* InGaS3 (P61): r2SCAN+rVV10 E_form -0.80 eV/atom
* orthorhombic MgZn₁₁Ti₂₄O₆₀ (Imm2): r2SCAN E_form -2.83 eV/atom
* ZrMnGe (P-62m): PBEsol crystallographic density Dx 7.58 g cm⁻³, E_compound − E_competing phases 50 meV/atom, Fermi-level density of states 0.69 per eV per atom
* monoclinic Mg₂CdTe₃ (Cc): r2SCAN computed smallest direct gap 2.37 eV
* orthorhombic YPtCu (Imm2): r2SCAN+rVV10 E_form -0.81 eV/atom
* Ba8Sr23CdO32 (P4/mmm), no spin: PBE0 E_form -2.64 eV/atom
* tetragonal CaPdBi₂ (P4/nmm): r2SCAN average volume per atom 26.3 Å^3/atom
* orthorhombic Lu₂Ni₂Al (Immm): r2SCAN average volume per atom 17.5 Å^3/atom
* monoclinic La₄B₂N₅ (C2/m), (3 1 0) surface: r2SCAN surface energy 1.04 J/m^2
* HfSnTe4 (Cmc21): r2SCAN+rVV10 computed smallest direct gap 0.37 eV
* LuNiGa4 (Cmcm), (150) surface, no spin: r2SCAN work function φ 4.24 eV
* HgBiAs (P3m1), interstitial Ne: r2SCAN+rVV10 effective volume of one added neon atom 78.1 Å³, total magnetic moment of the cell with one extra Ne atom relative to the pristine cell 0.00 μB
* Ti2ZnGa (P4/mmm), (100) surface: r2SCAN surface energy 1.72 J/m^2
* orthorhombic Rh₅Sn₃ (Pbam), (2 0 1) surface: r2SCAN (remark: on (201), O next to Rh and Sn, H to Rh) r2SCAN energy of H₂O fragments coadsorbed on neighboring sites -0.22 eV
* orthorhombic YBiSe₃ (Pnma): HSE06+D3 computed smallest direct gap 1.88 eV, computed band-gap energy (incl. SOC) 1.29 eV, crystallographic density Dx 7.13 g cm⁻³, E_compound − E_competing phases 9 meV/atom
* monoclinic BiScSe₃ (P2₁/m), neutral Bi monovacancy: r2SCAN+rVV10 total magnetic moment difference (cell with one vacancy minus perfect cell) 0.00 μB
* tetragonal Zn₂GeTe₄ (I-4): r2SCAN+rVV10 shallow-donor binding energy in the hydrogenic effective-mass approximation 31.9 meV, effective Bohr radius of a hydrogenic donor 17.5 Å, static relative permittivity εr screening a point charge 12.9
* hexagonal MnAl₅ (P-62m): r2SCAN average volume per atom 14.8 Å^3/atom
* Ti2Be2Ga (Cmmm): r2SCAN crystallographic density Dx 4.74 g cm⁻³, E_compound − E_competing phases 7 meV/atom, cohesive energy (E_coh) 4.33 eV/atom, Fermi-level density of states 0.39 per eV per atom
* tetragonal Ag₁₆Ga₇B₈AsS₃₂ (I-4): r2SCANh net spin moment 0.00 μ_B/atom
* monoclinic Ag₂CdSiTe₂Se₂ (C2), (3 1 0) surface: r2SCAN+rVV10 surface energy 0.41 J/m^2
* orthorhombic Mg₂SnSe₄ (Pnma), (1 0 0) surface: r2SCAN IP 6.49 eV
* LaScTeO6 (P-31c): a search for surface states (r2SCAN) computed energy depth to which empty surface states extend into the bandgap 0.79 eV, computed intrusion of filled surface bands into the bulk gap 0.49 eV, computed total in-gap energy width of surface states 1.28 eV
* hexagonal Nb₂Be₃Al (P6₃/mmc), (0001) surface, slab: large: r2SCAN Ead of S using r²SCAN -2.76 eV